Computed values

Crystal; Case; Functional; Average distance from nickel to the bound phosphoryl oxygen [Å]; Average Ni–OH₂ bond length [Å]; Total number of HBs donated to the outer solvating waters; Number of H-bonds accepted by the solute from the outer waters
aqueous [Ni(H2PO4)(H2O)5]⁺; "octahedral, triplet, ligand bound by 1 phosphoryl O, protonated at phosphoryl O ×2; ligand, in any protonation state: phosphate"; B3LYP-D4/C-PCM with 12 explicit outer waters; 2.086; 2.108; 10; 7